Simulation summary

formula & space group & system & theory & remark & result \\
\hline
Zr$_3$NiO & Cmcm, orthorhombic & r2SCAN-relaxed structure, a < c < b & LAK & - & G/A (ballistic) across (111) 0.533 ×10¹⁵ S/m² \\
the reaction Ru(dmbd)(CO)3* → Ru(CH3C(CH)C(CH2)CH3)(CO)3* + H* on Ru(0001) precovered with 3.8 NH per nm² & - & 1.59 nm² cell, dmbd: 2,3-dimethylbutadiene & rev-vdW-DF2 & this method missed its lab check on clean surfaces' barriers; DFT didn't follow the whole path & intrinsic activation energy of the surface step, from the adsorbed reactant 0.60 eV; apparent activation energy relative to the gas-phase reactant -2.53 eV; coverage-induced shift of the transition-state energy from its clean-surface value, both relative to the gas phase 0.96 eV \\
the transition state of the gas-phase reaction Hf(CH3O)(MeCp)2(CH3) + SiH3NHSiH3 → Hf(N(SiH3)2)(CH3O)(MeCp)(CH3) + MeCpH & - & singlet path; second reactant: a molecular model of an imide bridge; surface modeled: silicon nitride; MeCpH: 1-methylcyclopentadiene & ωB97X-D3(BJ) & - & unsigned imaginary frequency ν$_i$ 1233 cm^-1; Hirshfeld charge of the first reactant fragment 0.14 e \\
interstitially incorporated Li in amorphous Al$_3$O$_3$N & - & +1 charge state, average over supercells & r2SCAN meta-GGA & not checked against measurements; a learned potential made the glass & barrier to diffuse 10 Å from its lowest-energy site 2.15 eV \\
hydroxylated monoclinic ZrO2(-111), with 4.5 bridging OH per nm² & - & O atom (in ClMoO2; bonded to Mo, and to Zr of the surface; one of 2 alike) of the adsorbed product of the step O-H* + MoO2Cl2 → O-MoO2Cl* + HCl, coverage 0.75 per nm² & r2SCAN ΔSCF on r2SCAN+rVV10 geometries & not checked against measurements; the product may have lower forms & O 1s binding energy shift relative to O bonded to Mo in gas-phase MoO$_2$Cl$_2$ -2.92 eV; O 1s initial-state shift vs. Mo-bound O in MoO$_2$Cl$_2$(g) -1.39 eV; O 1s core-level shift minus its initial-state part, relative to O bonded to Mo in gas-phase MoO$_2$Cl$_2$ -1.53 eV \\
ZrO$_2$:Ge (Pca2₁, Ge on 9.38% of cation sites) & - & fully relaxed, one Zr$_{29}$Ge$_3$O$_{64}$ special quasirandom structure (SQS), single-domain, x_1 along the long axis and x_3 along P, with P referenced to fluorite & HSE06 hybrid DFT & not checked against measurements; the polar phase is strongly distorted & piezoelectric coefficient e$_{33}$ -2.17 C/m2; piezoelectric coefficient e$_{31}$ -2.72 C/m2; piezoelectric coefficient e$_{32}$ -2.20 C/m2; piezoelectric coefficient e$_{15}$ -0.55 C/m2; piezoelectric coefficient e$_{24}$ 1.21 C/m2 \\
electron-attachment-induced dissociation of gaseous IBr into Br⁻ and a neutral iodine atom & - & - & ωB97M-V//ωB97X-D3(BJ) & not checked against measurements & thermochemical onset at 0 K -1.63 eV \\
GeH$_4$ adsorption complex on clean W(110) & - & coverage 0.88 per nm², reacted: split into GeH (on W) and 3 × H (on W), 3 Ge-H bonds opened & rev-vdW-DF2 & - & shortest bond from adsorbate Ge to surface W 2.52 Å \\